Calculated properties

When orthorhombic MnNbS4 (manganese niobium sulfide) [Amm2] ((100) plane strained biaxially by +1.6%) is calculated with rev-vdW-DF2, the largest spin moment on one atom is 2.492 μB and the mean in-plane stress, positive in tension is 2.611 GPa.